DFT results

Calculations on a (0001) slab of trigonal Ba2Sr4Cd3Mo3O18 (P-3, no. 147) (against: GaAs) with HSE06, as a correction to r2SCAN+rVV10 yield an ionization potential from the HSE06 hybrid functional of 5.87 eV and an EA (HSE06) of 2.09 eV. Calculations on tetragonal YScAl intermetallic (I4/mmm, no. 139) with r2SCAN yield a ρ of 3.49 g cm⁻³, an energy above the lowest-energy combination of other phases of 36 meV per atom, a cohesive energy E_c of 4.23 eV/atom and a DOS at E_F of 0.57 per eV per atom. With r2SCAN+rVV10, we obtain for Mg3HgBe4Te8 (P-4) a total magnetic moment per atom of 0.00 μ_B/atom. Calculations on orthorhombic Nb6I13F (C2221, no. 20) with r2SCAN+rVV10 yield a total magnetic moment per atom of 0.00 μ_B/atom. With r2SCAN+rVV10, we obtain for orthorhombic rubidium tantalum molybdenum nitride (RbTa7Mo2N10) (Amm2, no. 38) a ρ of 10.94 g cm⁻³, an energy above the lowest-energy combination of other phases of 52 meV per atom, a cohesive energy E_c of 7.12 eV/atom and a DOS at E_F of 0.11 per eV per atom. Calculations on a (110) slab of tetragonal yttrium cobalt boride (YCo4B4) (P42/nmc, no. 137) with r2SCAN yield a surface formation energy of 2.41 J m⁻². With r2SCAN, we obtain for a (001) slab of tetragonal LiThB4C4 (P4/mnc, no. 128) an adsorption energy of the undissociated CH4 molecule with the r²SCAN meta-GGA of -0.24 eV. With r2SCAN+rVV10, we obtain for tetragonal indium tin telluride (In2SnTe) (I-42d, no. 122) a rigidity modulus of 17 GPa and an elastic modulus of 44 GPa. With r2SCAN+rVV10, we obtain for SrLa3Sb2 (P4/nmm) an area-averaged γ of the equilibrium crystal shape (ECS) of 0.72 J m⁻², a fractional area of the dominant set of symmetry-equivalent faces on the Wulff polyhedron of 37 %, a flatness of the equilibrium crystal shape of 1.44, an elongation of the equilibrium morphology of 1, an equilibrium morphology sphericity of 0.89 and an energy of formation for a particle 5 nanometres in size of -0.873 eV/atom. With r2SCAN, we obtain for the (100) surface of HgCd3Ta4O14 (Pmna) (remark: may be polar) a surface formation energy of 1.32 J m⁻². Calculations on a (20-21) slab of hexagonal ZrPtGa intermetallic (P-62m, no. 189) with r2SCAN yield a surface formation energy of 1.84 J m⁻². Calculations on tetragonal sodium tantalum carbide (NaTa6C6) (I4/mmm, no. 139) with r2SCAN yield a mean atomic volume of 12.4 A^3/atom. With r2SCAN, we obtain for cubic vanadium nickel aluminum boride (VNi20Al2B6) (Fm-3m, no. 225) a rigidity modulus of 100 GPa and an elastic modulus of 263 GPa. Calculations on a (11-20) slab of hexagonal Ta4CN3 (P-6m2, no. 187) with r2SCAN yield a surface formation energy of 2.88 J m⁻². With r2SCAN, we obtain for rhombohedral indium tungsten nitride (In2WN4) (R-3, no. 148) a total magnetic moment per atom of 0.00 μ_B/atom. Calculations on trigonal NaZr2CS2 (P-3m1, no. 164) with r2SCAN yield a total magnetic moment per atom of 0.00 μ_B/atom. With r2SCAN, we obtain for Ho2Zn6Si3 (P-62m) (remark: 4f moments left out) a total magnetic moment per atom of 0.00 μ_B/atom. Calculations on tetragonal yttrium cobalt silicide (YCo2Si2) (I4/mmm, no. 139) with r2SCAN yield a current spin polarisation (positive for majority spin) of 0.00 %, a lowest Drude plasma frequency in any crystal direction of 3.47 eV, a ħω_p (largest principal component) of 5.08 eV, a ρ × λ of 14.9 10⁻¹⁶ Ω m², a ρ × λ (best axis) of 10.8 10⁻¹⁶ Ω m² and a ρ × λ (worst-case axis) of 18.3 10⁻¹⁶ Ω m². Calculations on cubic barium cerium osmium oxide (Ba2CeOsO6) (Fm-3m, no. 225) with r2SCAN yield a mean atomic volume of 15.1 A^3/atom. Calculations on orthorhombic Y2Te3O12 (Pbcn, no. 60) with HSE06 yield a calculated E_gap of 5.04 eV. With r2SCAN, we obtain for a (001) slab of monoclinic Li2GdSiO3N (Cm, no. 8) (remark: may be polar) a surface formation energy of 1.75 J m⁻². With RPBE, we obtain for a (001) slab of monoclinic ordered CoAs0.25P0.75 (P21/m, no. 11) a RPBE ΔE_ads(*H) of -0.01 eV. With r2SCAN, we obtain for a (0001) slab of trigonal thallium scandium zirconium selenide (TlScZr2Se6) (P-31m, no. 162) an E_vac − E_VBM of 4.86 eV. Calculations on 2H-CuAlO2 (P63/mmc) with r2SCAN+U yield a ρ of 5.12 g cm⁻³ and an energy above the lowest-energy combination of other phases of -43 meV per atom. Measurements on CuAlO2 (rhombohedral, R-3m) find a density of 5.104 g/cm³ (X-ray). Calculations on the (11-21) surface of Ca2IrSi3 (P6/mmm) with r2SCAN yield a surface formation energy of 1.14 J m⁻². With r2SCAN, we obtain for tetragonal barium cadmium tungsten nitride (BaCd2WN4) (I-42m, no. 121) a ρ of 7.63 g cm⁻³, an energy above the lowest-energy combination of other phases of 57 meV per atom and a cohesive energy E_c of 4.38 eV/atom. Calculations on LaNi9Ge2 (I41/amd) with r2SCAN yield a mean atomic volume of 12.8 A^3/atom. Calculations on InO(NO3) (P-1) with rev-vdW-DF2 yield a total magnetic moment per atom of 0.00 μ_B/atom. With r2SCAN, we obtain for triclinic Y8O10(O2)F2 (P-1, no. 2) an elongation of the equilibrium morphology of 1.07, a flatness of the equilibrium crystal shape of 1.04, a fractional area of the dominant set of symmetry-equivalent faces on the Wulff polyhedron of 28 %, an area-averaged γ of the equilibrium crystal shape (ECS) of 0.92 J m⁻², an energy of formation for a particle 5 nanometres in size of -3.612 eV/atom and an equilibrium morphology sphericity of 0.85. Calculations on Sc2GeN2 (P4/nmm) (no spin) with r2SCAN yield a formation energy per atom of -1.47 eV/atom. With r2SCAN, we obtain for monoclinic Al7O9N (C2/m, no. 12) a formation energy per atom of -3.07 eV/atom. With r2SCAN, we obtain for a (010) slab of orthorhombic WNiPt intermetallic (Ama2, no. 40) (NM calculation) a surface formation energy of 2.42 J m⁻².